At the r2SCAN level, Ru2VGa [P4/mmm] shows an absorption cross section per unit volume of a small sphere in water from 400 to 700 nm of 6.2 μm²/μm³ and an absorption cross section per unit volume of a small sphere in water from 700 to 1350 nm of 2.4 μm²/μm³. At the r2SCAN+rVV10 level, Ba2SrSn2As4 [C2/m] shows an absorption cross section per unit volume of a small sphere in water from 400 to 700 nm of 12 μm²/μm³ and an absorption cross section per unit volume of a small sphere in water from 700 to 1350 nm of 6.4 μm²/μm³. At the r2SCAN level, Sc4NiAu2Zn [R-3m] shows an absorption cross section per unit volume of a small sphere in water from 400 to 700 nm of 22 μm²/μm³ and an absorption cross section per unit volume of a small sphere in water from 700 to 1350 nm of 11 μm²/μm³. At the r2SCAN level, SrRh3Si2 [Imma] shows an absorption cross section per unit volume of a small sphere in water from 400 to 700 nm of 21 μm²/μm³ and an absorption cross section per unit volume of a small sphere in water from 700 to 1350 nm of 5.3 μm²/μm³.